{"formula": "orthorhombic BaCu2O4 (barium copper oxide)", "sg": "Fmmm", "case": "temperature: 300", "xc": "r2SCAN+U", "c-axis lattice thermal conductivity at room temperature from the Boltzmann transport equation with r2SCAN+U [W/mK]": 22.01}